hybrid DFT (HSE06) run on Li2Tl2GeTe4 [Fmm2] finished: calculated direct gap Eg^dir = 1.01 eV, calculated E_gap with SO coupling = 0.80 eV, calculated SOC-corrected minimum direct gap = 0.83 eV
hybrid DFT (HSE06) run on Tl2ZnBr4 (thallium zinc bromide) [P21/m] finished: calculated direct gap Eg^dir = 4.27 eV, calculated E_gap with SO coupling = 3.80 eV, calculated SOC-corrected minimum direct gap = 3.90 eV
hybrid DFT (HSE06) run on Sr13Mn8O30 [P-1] finished: calculated direct gap Eg^dir = 1.51 eV
hybrid DFT (HSE06) run on Cs2KAsCl6 [Fm-3m] finished: calculated direct gap Eg^dir = 4.32 eV, calculated E_gap with SO coupling = 4.29 eV